First-principles data

orthorhombic Mg$_2$NiIr$_2$Ga (Cmcm)
functional: r²SCAN
formation energy: -0.44 eV/atom

cubic KCuTe (P2$_1$3)
functional: PBEsol
formation energy: -0.48 eV/atom

tetragonal K$_3$Zn$_2$TaTe$_6$ (I4/mcm)
functional: r2SCAN+rVV10
formation energy: -0.73 eV/atom

trigonal Li$_2$Sr$_2$Sn$_2$Te$_5$ (P-3m1)
functional: r2SCAN+rVV10
formation energy: -1.14 eV/atom

RuTa4Te4 (P4/mcc)
functional: r²SCAN
formation energy: -0.39 eV/atom

monoclinic Hg$_3$TeS$_2$ (Cc)
functional: HSEsol
formation energy: -0.25 eV/atom

TcSb (P213)
functional: r²SCAN
formation energy: 0.12 eV/atom

AgHg2CdInTeS4 (C2221)
functional: r2SCAN+rVV10
formation energy: -0.43 eV/atom

orthorhombic NdYN$_2$ (Pna2$_1$)
functional: r²SCAN
formation energy: -1.67 eV/atom

CuGa3P2S2 (Pmc21)
functional: HSE06
formation energy: -0.61 eV/atom

triclinic Mg$_7$Be$_{16}$Sb$_2$Te$_{23}$ (P1)
functional: HSEsol
formation energy: -0.53 eV/atom

M'-GdTaO$_4$
functional: r2SCAN+rVV10
formation energy: -3.57 eV/atom